{"compound": "MgBiS2Br", "system": "(100) film, ~13 Å thick, indexed on the ordered crystal's axes", "method": "MS-PBEl", "electron affinity [eV]": 3.77}
{"compound": "HgSe (100) surface", "space_group": "Pmmn", "system": "4.3 Å thick", "method": "GGA-PBEsol", "electron affinity [eV]": 4.22}
{"compound": "Li2BaGeO4", "space_group": "I-42m", "system": "(100) surface, 8.1 Å film", "method": "r2SCAN+D3(BJ)-ATM", "electron affinity [eV]": 2.68}
{"compound": "RbLi2F3 (100) surface", "space_group": "Immm", "system": "3.8 Å thick", "method": "HISS", "electron affinity [eV]": 0.76}
{"compound": "Tl2GeF6 (110) surface", "space_group": "Fm-3m", "system": "9.0 Å thick", "method": "WC", "electron affinity [eV]": 3.00}
{"compound": "Sr2AuN (11-20) surface", "space_group": "R3m", "system": "3.8 Å thick", "method": "r²SCAN", "electron affinity [eV]": 1.71}
{"compound": "N2S3Cl2", "system": "sheet", "method": "HISS", "remark": "doubtful", "electron affinity [eV]": 4.10}
{"compound": "Na3TaS4", "space_group": "I-42m", "system": "(100) surface, 12.3 Å film", "method": "GGA-PBEsol", "electron affinity [eV]": 3.26}
{"compound": "RhGaSe3", "system": "neutral Rh monovacancy in a sheet, periodic cell with 20 atoms", "method": "HISS", "remark": "doubtful", "electron affinity [eV]": 5.95}
{"compound": "K3OBr (100) surface", "space_group": "P4/mbm", "system": "10.9 Å thick", "method": "GGA-PBEsol", "electron affinity [eV]": 0.96}
{"compound": "InCrS3", "space_group": "Cmc21", "system": "sheet, number of layers: 2", "method": "MS1", "electron affinity [eV]": 4.64}
{"compound": "In2GaP2Sb (010) surface", "space_group": "Cm", "system": "8.4 Å thick", "method": "SCAN+rVV10", "electron affinity [eV]": 3.86}
{"compound": "Ba2NiF6", "system": "(0001) film, about 9 Å thick (on the ordered crystal's own axes), with Ca for the outermost Ba", "method": "rVV10", "electron affinity [eV]": 3.56}
{"compound": "AlSiP3 (100) surface", "space_group": "Pnma", "system": "5.9 Å thick", "method": "WC", "remark": "doubtful: the cells may differ in a second way, such as a distortion that only some of them made, so their differences needn't come from the stated change", "electron affinity [eV]": 3.98}
{"compound": "BaBiS2F (100) surface", "space_group": "P4/nmm", "system": "10.5 Å thick", "method": "HISS+SOC", "electron affinity [eV]": 4.73}
{"compound": "CsLi2Sb", "space_group": "Pmmn", "system": "(100) surface, 14.3 Å film", "method": "GGA-PBEsol", "electron affinity [eV]": 2.43}